DFT results

O vacancy near the interface of SiO2 on Si0.25Ge0.75(001) at its own lattice constant, d = 4.4 Å from interface 2 into a-SiO2, local coordination 2 × Si | HISS (remark: one site in one model; shallow levels aren't counted) | charge state with the lowest formation energy at every Fermi level in the Si0.25Ge0.75 gap: 0.00 e